{"compound": "vonsenite (Fe3O2(BO3))", "method": "r2SCAN+U shifted to the HSE06 gap", "refractive index for 589 nm light polarised parallel to the a-axis": 1.38, "index of refraction for b-polarized light (589 nm)": 1.90, "refractive index at 589 nm for light polarized along c": 2.16}
{"compound": "CsAgB2Cl8", "space_group": "#147", "method": "r2SCAN+rVV10", "calculated direct band gap [eV]": 4.70}